Formula & Space group & System & Functional & Remark & Electron effective mass [m₀] \\
\hline
ordered Sn$_{0.5}$Ge$_{0.5}$SSe & P2$_{1}$/m & freestanding sheet, 1 monolayer & r²SCAN & doubtful & 0.37 \\
OSbSe & C2 & freestanding sheet, 2-layer-thick film & GGA-PBEsol & - & 0.54 \\
Sr4PbSe5 & I4/m & - & r2SCAN+rVV10 & - & 0.26 \\
BrF$_{3}$Fr$_{6}$H$_{2}$ & Cm & - & GGA-PBEsol & - & 0.39 \\
LaSeO3F & P-1 & - & HSEsol & - & 2.58 \\
MgN$_{2}$Sn & I$\bar{4}$2d & - & r²SCAN & - & 0.17 \\
ordered Hf$_{0.4}$Zr$_{0.6}$S$_{1.4}$Se$_{0.6}$ & Cm & - & rVV10 & doubtful & 0.63 \\
ordered RbLiSe$_{0.25}$S$_{0.25}$Te$_{0.5}$ & I4mm & - & LDA & - & 0.25 \\